Computed values

Formula; Space group; Functional; Heat of formation [eV atom⁻¹]
monoclinic MgP2O6; C2/c, #15; r2SCAN; -2.6
triclinic BiZnHf2Ti3NbO16; P-1, #2; r2SCAN+rVV10; -2.9
tetragonal Ag2Hg2SiS5; P-4, #81; r2SCAN; -0.4
KNaCa2Gd4Al2Ti2O16; Cmm2; r2SCAN; -3.3